V2CAs [P63/mmc] | optB88-vdW | magnetic moment 0.00 Bohr magnetons per atom
half-Heusler titanium cobalt antimonide [F-43m] | BEEF-vdW | magnetic moment 0.00 Bohr magnetons per atom
fluorite-type terbium dioxide, 4f electrons in the valence | DFT (PBE) (remark: in its own antiferromagnetic order) | magnetic moment 0.00 Bohr magnetons per atom
delta-MoN [P63mc] | vdW-DF2 | magnetic moment 0.00 Bohr magnetons per atom
K2NiF4-type distrontium ruthenate | BEEF-vdW (remark: in its own antiferromagnetic order) | magnetic moment 0.00 Bohr magnetons per atom
ilmenite-type manganese(II) titanate | PBE+U (remark: in its own antiferromagnetic order) | magnetic moment 0.00 Bohr magnetons per atom
SnNiCu2 [Fm-3m] | DFT (PBEsol) | magnetic moment 0.00 Bohr magnetons per atom
cubic nickel disulfide | BEEF-vdW (remark: in its own antiferromagnetic order) | magnetic moment 0.00 Bohr magnetons per atom
Zr3Al [Pm-3m] | BEEF-vdW | magnetic moment 0.00 Bohr magnetons per atom
hexagonal AlCe3 | PBE0 | magnetic moment 1.04 Bohr magnetons per atom
In5CoCe [P4/mmm] | r2SCAN+rVV10 (remark: in its own antiferromagnetic order) | magnetic moment 0.00 Bohr magnetons per atom
yttrium nickel borocarbide [I4/mmm] | r2SCAN+rVV10 | magnetic moment 0.00 Bohr magnetons per atom
V4AlS8 [F-43m] | rev-vdW-DF2 | magnetic moment 0.08 Bohr magnetons per atom
cubic perovskite potassium nickel trifluoride | r2SCAN0 (remark: in its own antiferromagnetic order) | magnetic moment 0.00 Bohr magnetons per atom
covellite CuS [P63/mmc] | revPBE | magnetic moment 0.00 Bohr magnetons per atom
B20 cobalt monosilicide | B3LYP | magnetic moment 0.00 Bohr magnetons per atom
austenitic GaMnNi2 | PBE0 | magnetic moment 1.50 Bohr magnetons per atom [observed: saturation moment per atom = 1.04 μB]
alpha-CoI2 [P-3m1] | MS2 (remark: in its own antiferromagnetic order) | magnetic moment 0.00 Bohr magnetons per atom
PbFeO4B [Pnma] | LAK (remark: in its own antiferromagnetic order) | magnetic moment 0.00 Bohr magnetons per atom
cuprous fluoride [F-43m] | revPBE+D3 | magnetic moment 0.00 Bohr magnetons per atom
Au2Ti [I4/mmm] | PBE0 (remark: in its own antiferromagnetic order) | magnetic moment 0.00 Bohr magnetons per atom
LaRu4P12 [Im-3] | revTPSS | magnetic moment 0.00 Bohr magnetons per atom
dichromium nitride [P-31m] | PBE+D3 (remark: in its own antiferromagnetic order) | magnetic moment 0.00 Bohr magnetons per atom
columbite manganese niobate | DFT-LDA (remark: in its own antiferromagnetic order) | magnetic moment 0.00 Bohr magnetons per atom